Relaxed structures from a DFT study of interstitial Li at the P core of the 90° Shockley partial in InP (F-43m)

They can include metastable forms and reference structures, such as a clean host or a free molecule. Learned potentials proposed many of the starting structures, and made any amorphous part.

The defect in the dipole's cell (In288LiP288, net moment 1 μB), relaxed in r2SCAN:
577
Lattice="20.4103 -20.5032 0.021 22.9027 20.5032 -0.0398 0 0 16.707" pbc="T T T"
P 11.418 -10.67 0.02
In 21.09 -9.826 0.004
P 21.132 -7.268 0.007
P 28.304 -7.261 0.007
In 8.954 -6.362 0.015
In 23.541 -6.405 0.006
In 30.702 -6.418 0.021
P 30.776 -3.857 0.01
P 37.702 -3.935 -0.012
P 8.852 -3.809 0.013
P 23.675 -3.848 0.009
In 18.926 -2.991 0.003
In 26.078 -2.968 0.004
P 19.35 -0.457 -0.002
In 8.184 0.409 0.033
In 21.752 0.433 -0.012
P 36.884 2.935 -0.011
P 22.063 2.984 -0.001
P 29.367 2.952 0.016
In 17.374 3.896 0
In 24.477 3.854 0.011
P 31.891 6.34 0.049
P 17.44 6.439 0.007
P 24.599 6.413 -0.006
In 34.313 7.25 -0.009
In 19.828 7.28 0.001
In 27.01 7.271 0.021
P 12.646 9.792 -0.014
P 19.841 9.83 0.001
P 27.057 9.827 -0.013
In 15.04 10.625 0.03
In 22.232 10.695 -0.009
In 29.473 10.695 0.013
P 22.184 13.251 -0.022
P 29.441 13.253 -0.019
In 17.391 14.022 -0.01
In 24.586 14.109 -0.024
P 3.537 -0.439 0.062
In 31.844 3.748 0.11
P 15.007 13.172 0.078
In 14.539 0.593 0.199
In 33.18 -3.089 0.259
P 33.926 -0.614 0.853
In 12.05 0.598 1.465
P 35.994 -0.633 1.719
P 12.752 -3.718 1.929
In 12.675 -6.295 2.029
P 30.004 -0.487 2.016
In 40.869 0.449 2.033
P 11.421 3.04 2.016
In 6.755 3.899 2.031
In 13.783 3.942 2.05
In 9.064 7.284 2.031
P 20.847 16.638 2.048
In 23.231 17.51 2.043
P 22.857 20.057 2.042
P 17.629 -17.507 2.081
In 20.038 -16.646 2.089
P 19.913 -14.093 2.089
P 27.081 -14.058 2.067
In 15.032 -13.268 2.093
In 22.321 -13.24 2.09
P 15.036 -10.689 2.091
P 22.286 -10.684 2.089
P 29.447 -10.678 2.08
In 31.858 -9.896 2.088
In 10.218 -9.759 2.113
In 17.465 -9.826 2.095
In 24.687 -9.82 2.092
P 31.843 -7.359 2.09
P 17.514 -7.261 2.102
P 24.721 -7.266 2.092
P 10.232 -7.175 2.1
In 19.941 -6.409 2.098
In 27.122 -6.419 2.091
P 27.224 -3.863 2.085
P 5.225 -3.813 2.101
P 20.086 -3.85 2.107
In 36.512 -3.143 2.084
In 22.509 -2.976 2.095
In 29.621 -3.031 2.095
In 7.648 -2.91 2.139
In 15.279 -2.929 2.062
P 15.898 -0.443 2.12
P 22.883 -0.431 2.095
In 4.786 0.434 2.127
In 18.27 0.42 2.115
In 25.307 0.444 2.051
P 4.391 2.978 2.068
P 18.503 2.977 2.089
P 25.691 2.991 2.09
In 35.538 3.714 2.068
In 20.893 3.848 2.094
In 28.145 3.827 2.102
P 35.509 6.314 2.064
P 21.008 6.406 2.088
P 28.24 6.397 2.092
P 13.838 6.475 2.084
In 30.676 7.24 2.132
In 16.244 7.259 2.096
In 23.405 7.279 2.089
P 16.246 9.803 2.112
P 23.438 9.837 2.08
P 30.709 9.821 2.093
In 18.634 10.658 2.092
In 25.846 10.698 2.081
P 18.589 13.209 2.086
P 25.815 13.258 2.065
In 20.972 14.084 2.07
In 28.228 14.133 2.073
In 34.224 -6.541 2.211
P 33.027 2.871 2.24
P 7.239 -0.374 2.252
P 34.165 -4.003 2.383
In 32.326 0.395 2.602
P 12.315 -0.418 3.856
P 39.578 -0.438 4.04
In 37.096 0.422 3.954
In 11.645 -2.882 4.089
In 1.144 0.436 4.146
In 28.821 0.416 4.062
P 14.919 2.972 4.124
P 36.851 2.967 4.132
P 7.873 3.107 4.142
In 39.29 3.837 4.12
In 10.263 3.942 4.114
P 10.254 6.483 4.122
P 24.445 16.646 4.135
In 19.642 17.525 4.119
P 21.23 -17.518 4.176
In 23.63 -16.658 4.181
P 16.279 -14.106 4.174
P 23.506 -14.105 4.179
In 18.701 -13.247 4.176
In 25.902 -13.249 4.174
P 11.422 -10.679 4.19
P 18.678 -10.688 4.177
P 25.854 -10.698 4.178
In 28.251 -9.871 4.173
In 13.837 -9.766 4.169
In 21.093 -9.831 4.178
P 21.141 -7.274 4.179
P 28.248 -7.33 4.18
P 13.86 -7.184 4.151
In 30.662 -6.594 4.187
In 16.312 -6.366 4.186
In 23.547 -6.404 4.178
In 9.032 -6.231 4.19
P 30.636 -4.072 4.166
P 37.71 -3.907 4.182
P 16.425 -3.804 4.196
P 23.685 -3.848 4.178
P 9.067 -3.628 4.197
In 3.942 -2.987 4.179
In 18.892 -2.97 4.19
In 26.091 -2.988 4.171
P 3.545 -0.445 4.172
P 26.43 -0.438 4.157
In 14.71 0.4 4.197
In 21.753 0.436 4.211
P 29.351 2.943 4.198
P 22.077 2.986 4.181
In 17.307 3.826 4.168
In 24.491 3.86 4.174
P 31.881 6.345 4.234
P 17.411 6.384 4.181
P 24.614 6.423 4.175
In 19.804 7.245 4.175
In 34.311 7.237 4.155
In 12.651 7.29 4.171
In 27.029 7.289 4.175
P 12.639 9.829 4.176
P 19.831 9.801 4.174
P 27.081 9.855 4.166
In 15.049 10.61 4.206
In 22.223 10.675 4.169
In 29.502 10.74 4.169
P 22.179 13.231 4.157
P 29.511 13.319 4.154
In 17.394 14.041 4.177
In 24.579 14.091 4.152
P 19.333 -0.437 4.254
In 31.847 3.761 4.322
P 15.029 13.148 4.25
In 8.36 0.591 4.381
In 32.926 -3.132 4.463
P 32.25 -0.64 5.097
In 10.843 0.591 5.654
P 30.186 -0.633 5.964
P 36.149 -0.504 6.097
In 40.827 0.432 6.132
In 29.592 -3.128 6.246
P 11.428 3.039 6.178
In 13.818 3.858 6.227
P 13.832 6.415 6.242
P 35.563 6.402 6.241
In 9.065 7.279 6.224
P 25.805 13.243 6.242
In 20.972 14.093 6.239
In 28.217 14.111 6.234
P 20.842 16.652 6.21
In 23.227 17.524 6.217
P 22.857 20.073 6.186
P 17.603 -17.518 6.251
In 20.021 -16.66 6.261
P 19.903 -14.103 6.268
P 27.081 -14.064 6.277
In 15.078 -13.221 6.261
In 22.313 -13.25 6.269
P 15.056 -10.655 6.253
P 22.279 -10.691 6.27
P 29.449 -10.678 6.266
In 31.853 -9.875 6.292
In 10.221 -9.76 6.274
In 17.484 -9.813 6.264
In 24.678 -9.828 6.263
P 17.532 -7.255 6.258
P 24.71 -7.274 6.269
P 31.844 -7.336 6.302
P 10.232 -7.176 6.275
In 19.957 -6.405 6.267
In 27.113 -6.447 6.272
In 12.674 -6.297 6.263
P 27.195 -3.893 6.272
P 5.204 -3.842 6.258
P 20.107 -3.85 6.264
P 12.74 -3.715 6.271
In 36.512 -3.053 6.252
In 22.531 -2.98 6.27
In 7.615 -2.917 6.262
In 15.246 -2.913 6.306
P 6.993 -0.432 6.314
P 22.946 -0.439 6.28
In 4.626 0.428 6.295
In 18.102 0.43 6.326
In 25.353 0.452 6.273
P 4.381 2.984 6.256
P 18.477 2.975 6.264
P 25.685 3.001 6.267
In 20.88 3.84 6.261
In 28.123 3.847 6.25
In 35.641 3.839 6.263
In 6.755 3.89 6.258
P 21 6.4 6.266
P 28.237 6.411 6.269
In 16.228 7.239 6.268
In 23.4 7.27 6.259
In 30.665 7.273 6.286
P 16.244 9.786 6.289
P 23.434 9.828 6.258
P 30.704 9.844 6.262
In 18.633 10.644 6.26
In 25.842 10.685 6.253
P 18.597 13.195 6.253
In 34.239 -6.538 6.353
P 15.645 -0.376 6.425
P 33.222 2.934 6.411
P 34.198 -3.996 6.451
In 33.863 0.449 6.763
P 10.572 -0.435 8.03
In 37.373 0.397 8.141
In 29.143 0.406 8.229
In 25.895 -13.198 8.349
In 13.851 -9.795 8.348
P 13.897 -7.227 8.327
P 37.707 -3.937 8.323
P 16.486 -3.842 8.35
In 11.271 -2.9 8.261
P 39.759 -0.455 8.265
P 26.647 -0.435 8.281
In 1.112 0.429 8.349
In 21.764 0.435 8.347
P 36.885 2.932 8.327
P 7.931 2.983 8.324
P 29.404 2.96 8.302
P 14.996 3.107 8.34
In 10.29 3.896 8.278
In 24.478 3.858 8.345
In 39.297 3.851 8.313
P 10.252 6.443 8.305
In 12.653 7.251 8.33
In 27.01 7.271 8.342
In 34.323 7.259 8.33
P 12.645 9.793 8.345
In 22.231 10.698 8.341
In 29.472 10.698 8.344
P 22.184 13.253 8.332
P 29.441 13.255 8.333
In 17.394 14.019 8.336
In 24.585 14.111 8.325
P 24.458 16.665 8.307
In 19.647 17.491 8.305
P 21.218 -17.52 8.352
In 23.615 -16.656 8.36
P 16.281 -14.092 8.356
P 23.511 -14.097 8.357
In 18.703 -13.237 8.359
P 11.422 -10.663 8.367
P 18.677 -10.676 8.358
P 25.874 -10.649 8.354
In 21.094 -9.822 8.359
In 28.278 -9.814 8.351
P 21.141 -7.262 8.361
P 28.306 -7.26 8.363
In 8.954 -6.36 8.365
In 16.339 -6.394 8.352
In 23.552 -6.398 8.361
In 30.707 -6.425 8.383
P 30.784 -3.859 8.373
P 8.852 -3.808 8.367
P 23.702 -3.837 8.361
In 3.966 -2.974 8.354
In 18.932 -2.988 8.359
In 26.113 -2.967 8.361
P 19.36 -0.453 8.355
P 3.536 -0.439 8.417
In 8.184 0.409 8.388
P 22.065 2.987 8.353
In 17.371 3.9 8.356
P 17.437 6.443 8.36
P 24.599 6.416 8.359
P 31.899 6.357 8.359
In 19.825 7.284 8.351
P 19.839 9.833 8.355
P 27.057 9.827 8.353
In 15.043 10.613 8.377
P 15.014 13.157 8.42
In 31.88 3.773 8.452
In 33.198 -3.103 8.607
In 14.534 0.596 8.556
P 33.969 -0.632 9.166
In 12.047 0.599 9.821
P 36.022 -0.644 10.057
P 12.754 -3.716 10.282
P 17.625 -17.508 10.433
In 20.036 -16.647 10.443
P 19.914 -14.093 10.444
P 27.081 -14.057 10.422
In 15.036 -13.263 10.447
In 22.321 -13.238 10.445
P 15.039 -10.685 10.443
P 22.29 -10.681 10.444
P 29.446 -10.676 10.436
In 31.854 -9.89 10.447
In 17.469 -9.822 10.448
In 24.69 -9.815 10.446
P 24.729 -7.26 10.447
In 27.13 -6.409 10.449
In 12.678 -6.292 10.382
P 27.249 -3.85 10.448
In 36.532 -3.156 10.427
In 22.53 -2.972 10.446
In 15.281 -2.927 10.415
P 30.089 -0.473 10.402
P 22.95 -0.43 10.427
In 25.399 0.423 10.372
In 40.854 0.447 10.381
P 4.391 2.979 10.422
P 11.42 3.041 10.37
P 18.503 2.981 10.442
P 25.691 2.981 10.425
In 35.558 3.719 10.414
In 28.141 3.759 10.387
In 6.754 3.9 10.385
In 13.782 3.943 10.404
In 20.893 3.852 10.445
P 35.51 6.319 10.41
P 20.997 6.41 10.442
P 13.837 6.476 10.438
In 9.064 7.286 10.386
In 16.242 7.261 10.45
In 23.389 7.286 10.437
In 30.716 7.288 10.418
P 23.432 9.843 10.435
P 30.711 9.848 10.439
In 18.631 10.661 10.444
In 25.836 10.711 10.427
P 18.586 13.212 10.439
P 25.811 13.267 10.42
In 20.968 14.087 10.422
In 28.228 14.133 10.425
P 20.841 16.642 10.4
In 23.226 17.513 10.395
P 22.847 20.058 10.392
In 10.23 -9.749 10.459
P 31.84 -7.353 10.458
P 17.52 -7.257 10.455
P 10.235 -7.169 10.452
In 19.949 -6.405 10.451
P 5.224 -3.813 10.456
P 20.103 -3.845 10.458
In 29.653 -3.019 10.475
In 7.647 -2.91 10.492
P 15.899 -0.44 10.473
In 4.785 0.434 10.482
In 18.271 0.423 10.467
P 28.255 6.379 10.452
P 16.243 9.805 10.467
In 34.234 -6.566 10.553
P 7.238 -0.373 10.606
P 33.062 2.874 10.564
P 34.197 -4.039 10.706
In 32.467 0.373 10.963
P 12.314 -0.417 12.21
In 37.081 0.412 12.316
In 11.646 -2.882 12.442
P 39.57 -0.438 12.394
P 21.229 -17.517 12.529
In 23.629 -16.657 12.535
P 16.275 -14.109 12.528
P 23.508 -14.103 12.533
In 18.698 -13.248 12.53
In 25.903 -13.244 12.528
P 11.417 -10.679 12.543
P 18.679 -10.688 12.531
P 25.859 -10.692 12.532
In 28.255 -9.857 12.529
In 13.839 -9.767 12.523
In 21.095 -9.83 12.532
P 21.145 -7.272 12.533
P 28.257 -7.315 12.538
P 13.86 -7.184 12.504
In 16.313 -6.366 12.538
In 23.552 -6.4 12.534
In 9.034 -6.231 12.545
P 37.708 -3.908 12.542
P 16.429 -3.803 12.546
P 23.697 -3.844 12.532
In 3.939 -2.986 12.533
In 18.897 -2.969 12.537
In 26.108 -2.983 12.539
P 3.539 -0.445 12.525
P 26.468 -0.431 12.513
In 1.136 0.435 12.499
In 14.71 0.4 12.55
In 21.779 0.43 12.537
In 28.892 0.367 12.498
P 14.919 2.972 12.477
P 22.083 2.984 12.526
P 36.848 2.961 12.488
P 7.873 3.107 12.496
In 17.307 3.828 12.522
In 24.499 3.848 12.522
In 39.288 3.832 12.476
In 10.263 3.943 12.469
Li 29.43 5.51 12.537
P 17.405 6.387 12.537
P 24.591 6.415 12.522
P 10.254 6.484 12.476
In 19.797 7.249 12.53
In 34.33 7.242 12.506
In 12.651 7.292 12.526
In 26.971 7.326 12.522
P 12.639 9.83 12.531
P 19.825 9.804 12.529
P 27.075 9.875 12.516
In 22.216 10.681 12.523
In 29.504 10.742 12.525
P 22.173 13.236 12.511
P 29.51 13.318 12.508
In 17.391 14.041 12.532
In 24.572 14.098 12.506
P 24.439 16.651 12.489
In 19.639 17.525 12.475
In 30.662 -6.545 12.55
P 30.678 -4.025 12.551
P 9.066 -3.628 12.551
P 19.351 -0.436 12.593
P 29.372 2.961 12.558
P 31.863 6.333 12.588
In 15.049 10.612 12.565
P 15.026 13.149 12.611
In 8.36 0.591 12.735
In 31.934 3.7 12.688
In 33.004 -3.095 12.768
P 32.378 -0.656 13.327
In 10.844 0.591 14.008
P 30.22 -0.538 14.46
P 36.19 -0.504 14.491
In 40.818 0.429 14.49
P 11.428 3.039 14.532
P 22.851 20.074 14.54
P 17.6 -17.52 14.608
In 20.019 -16.662 14.615
P 19.903 -14.104 14.621
P 27.082 -14.063 14.63
In 15.07 -13.226 14.614
In 22.313 -13.248 14.622
P 15.051 -10.659 14.607
P 22.281 -10.69 14.623
P 29.45 -10.675 14.618
In 31.853 -9.867 14.643
In 10.229 -9.756 14.636
In 17.481 -9.816 14.616
In 24.681 -9.821 14.617
P 17.528 -7.258 14.611
P 24.716 -7.267 14.625
P 10.233 -7.175 14.63
In 19.953 -6.408 14.618
In 27.119 -6.423 14.627
In 12.676 -6.297 14.617
P 20.1 -3.853 14.614
P 27.22 -3.872 14.638
P 5.204 -3.842 14.611
P 12.741 -3.715 14.623
In 36.512 -3.056 14.619
In 22.523 -2.985 14.619
In 29.604 -3.015 14.605
In 7.615 -2.917 14.616
P 22.929 -0.444 14.623
In 4.625 0.428 14.647
In 25.337 0.432 14.623
P 4.381 2.984 14.609
P 18.48 2.973 14.614
P 25.667 2.987 14.625
In 20.885 3.835 14.611
In 35.644 3.827 14.625
In 6.755 3.891 14.611
In 13.819 3.858 14.58
P 13.832 6.414 14.595
P 20.993 6.397 14.616
P 28.238 6.405 14.605
P 35.55 6.393 14.6
In 16.227 7.243 14.627
In 9.066 7.282 14.577
In 23.389 7.27 14.616
P 16.241 9.791 14.65
P 23.43 9.828 14.608
P 30.705 9.858 14.623
In 18.631 10.647 14.618
In 25.833 10.694 14.611
P 18.593 13.197 14.612
P 25.802 13.249 14.593
In 20.968 14.095 14.596
In 28.217 14.11 14.591
P 20.836 16.653 14.569
In 23.222 17.525 14.574
P 31.844 -7.329 14.653
In 34.236 -6.522 14.713
In 15.248 -2.913 14.657
P 6.992 -0.432 14.667
In 18.111 0.428 14.667
In 28.101 3.795 14.679
In 30.699 7.302 14.707
P 34.194 -3.985 14.811
P 15.651 -0.377 14.774
P 33.232 2.909 14.799
In 33.87 0.403 15.082
P 10.572 -0.435 16.383
In 37.383 0.403 16.53
In 11.271 -2.901 16.614
P 39.766 -0.455 16.634
In 28.992 0.395 16.558
In 10.291 3.897 16.631
P 21.218 -17.521 16.705
In 23.615 -16.656 16.712
P 16.278 -14.092 16.708
P 23.511 -14.097 16.71
In 18.7 -13.239 16.71
In 25.895 -13.198 16.702
P 18.673 -10.679 16.711
P 25.874 -10.65 16.706
In 13.846 -9.8 16.704
In 28.278 -9.813 16.703
P 13.894 -7.231 16.681
In 16.335 -6.397 16.705
P 16.48 -3.845 16.702
In 3.966 -2.975 16.708
P 26.514 -0.436 16.694
In 1.113 0.428 16.701
P 7.931 2.983 16.676
P 14.998 3.105 16.692
In 39.296 3.852 16.672
P 10.253 6.443 16.658
In 12.654 7.251 16.682
P 24.459 16.663 16.661
In 19.644 17.491 16.668
